{"compound": "aqueous cleavage of the In-O bond of In(OH)2(H2O)-OZn(OH)(H2O)2 (a cluster model of an oxide of In, Ga, Zn or Sn, such as IGZO or ITO) by HF with H3O⁺", "system": "3 additional explicit water molecules, 1 M preassociated etchant, incoming ligand binds to the metal first", "method": "ωB97M-V/SMD//B3LYP-D4", "remark": "this method missed its lab check; includes the metal's uptake of water; the metal may hold too few waters; forms with a further bridge, which can be much lower, were left out", "electronic energy of the In–F bond-forming first transition state with respect to the separated reactants [kJ/mol]": -173.3, "relative electronic energy of the intermediate with the bond uncleaved and a new ligand other than water at the metal center (separated reactants = 0) [kJ/mol]": -199.4, "electronic energy ΔEel of the second TS (H transfer with rupture of the In–O bond) referenced to the infinitely separated reactants [kJ/mol]": -151.7}
{"compound": "Be-doped Si (Fd-3m, 3.9×10²⁰ cm⁻³, 0.781 at.% substitutional Be)", "system": "without spin-orbit coupling, periodic arrangement of neutral dopant atoms, undoped bulk r2SCAN cell dimensions", "method": "TASK on r²SCAN geometries", "remark": "the same calculation in HSE06 missed its lab check; the mass is rough, as the band is strongly mixed", "optical m* for p-type carriers [m_e]": 0.363, "bare plasma energy [eV]": 1.71}
{"compound": "ZnO", "system": "manganese-for-zinc substitution (Mn_Zn), defect conc. 1E20/cm3, q = +1, 4 unpaired e⁻, excl. free-carrier scattering", "method": "PBEsol (partly with r²SCAN force constants) + T-matrix and Boltzmann transport", "remark": "the same calculation in r2SCAN missed its lab check on dopants that give free carriers; the defect's scattering is probably a little low; leaves out scattering by the defect's spin or reorientation; from a small supercell, whose images affect the defect strongly; sensitive to a small gap between the defect's levels", "in-plane (⊥ c) lattice thermal conductivity at 300 K [W/mK]": 34.4, "lattice contribution to the thermal conductivity in the c direction at 300 K [W/mK]": 36.0}
{"compound": "Pca2_1 ZrO2 (100) slab in vacuum (6 cation layers)", "system": "c is the polar axis, 1×2 cell, bare, 1 La substituting Zr plus 1 F substituting O per 51 Å² cell, in the second cation layer", "method": "PBEsol on r²SCAN+rVV10 geometries", "remark": "not checked against measurements", "La solution energy with hexagonal La2O3 and HF as sources and monoclinic ZrO2 and H2O as sinks [eV per La]": -0.923, "Δ(E_vac,near − E_vac,far) on doping (faces near to and far from the dopants) [eV]": 0.49}
{"compound": "H_i defect in amorphous In-Zn oxide, cation ratio In:Zn = 1:5", "system": "structure 2, 150 atoms per cell", "method": "DD-PBE0 + transition-state theory with r²SCAN prefactors", "remark": "a learned potential made the glass; the activation energy is too high, to judge by measurements", "log10 of the diffusion pre-exponential factor D0 in cm²/s, charge state +1, 100 to 400 °C": -1.0}
{"compound": "initially bare cubic TaN(100), then modified (N replaced by 3 F: 1.3 per nm²)", "system": "recoil ejection of F from the surface, T = 0 K, cell area A = 0.77 nm², E_recoil = 6.3 eV, outward and ⊥ surface, outermost F bound to 1 surface Ta, single trajectory", "method": "r²SCAN molecular dynamics", "remark": "the fragment may still share charge with the slab where its flight was stopped", "peak retarding force on the recoiling fluorine atom [eV/Å]": 3.35, "F rise at F_max [angstrom]": 0.54, "exit angle relative to the surface normal as the fluorine breaks free [deg]": 2, "lateral kinetic energy of the F atom as it clears the surface [eV]": 0.00, "kinetic energy of the substrate when F clears the surface [eV]": 0.06, "maximum substrate atom displacement at the moment of F escape [angstrom]": 0.22}
{"compound": "Si2H6(ads) → 2 SiH3(ads) on Mo(321) with 7.2 preadsorbed Cl atoms per nm²", "system": "surface cell area 1.11 nm²", "method": "RPBE//rev-vdW-DF2", "remark": "the layer rearranges into a higher form than its reference, and a lower one may exist; an adsorbed state may be short-lived; it may split as it lands; only an estimate, as no saddle converged; the reactant is unbound in this method, so this means little", "activation energy (Ea) relative to the adsorbed reactant state [eV]": 0.23}
{"compound": "clean TaC(100) slab", "system": "etch step HF(g) → F (on 1 Ta) + H (on 1 C) (HF breaking its H-F bond), 1.29 nm² surface cell", "method": "RPBE//r²SCAN+rVV10", "remark": "not checked against measurements", "adsorption energy before reaction (negative if bound) [eV]": -0.12, "ΔE from the separated reactants to the product [eV]": -0.85}
{"compound": "ferroelectric orthorhombic HfO2", "system": "oxygen–silicon complex (O_i–Si_Hf), charge +2, at a 3-fold site of O, C1 symmetry, local vibrational mode: the 2nd highest of 4", "method": "PBEsol at r²SCAN's lattice", "remark": "its lab check passed, but had no case like this", "harmonic wavenumber ν̃ [cm⁻¹]": 859}
{"compound": "interstitial Ir in H-free amorphous SiOC at 9% C", "system": "most stable site in each amorphous cell, cell-averaged", "method": "DD-PBE0 on r²SCAN geometries", "remark": "not checked against measurements; the glass is a bond-switching model", "triple donor level (+2/+3) above Ev [eV]": 1.52, "double donor level (+1/+2) above Ev [eV]": 2.03, "donor level (0/+1) above Ev [eV]": 4.13, "acceptor level (−1/0) above Ev [eV]": 4.50}
{"compound": "Zr substituting for Ni at the Σ5 (210)[001] symmetric tilt grain boundary in CsCl-type NiAl", "system": "1 Zr atom per 0.37 nm² of GB, loaded normal to the GB at 0 K, lateral dimensions fixed, 88-site bicrystal, minimum width 5.7 Å, GB spacing 14 Å, strain relative to the clean bicrystal length, tension positive", "method": "RPBE", "remark": "a rearranged structure's, as it has already given way in part", "normal stress at 12% elongation [GPa]": 7.5, "normal stress at 15% elongation [GPa]": 10.5, "normal stress at 16.5% elongation [GPa]": 11.7, "normal stress at 17.25% elongation [GPa]": 12.2, "normal stress at 18% elongation [GPa]": 9.6}
{"compound": "bare TiN(100)", "system": "B atom (bonded to 3 H, and to N and 2 Ti of the surface) of intact adsorbed BH3, coverage 0.86 per nm²", "method": "RPBE ΔSCF on r²SCAN+rVV10 geometries", "remark": "its lab check passed, but had no case like this", "BE(B 1s) relative to the Fermi edge with single-line experimental calibration [eV]": 190.28}